Calculated properties

rev-vdW-DF2 run on BN (space group Fmm2) finished: energy relative to the R3m structure = 2.42 meV/atom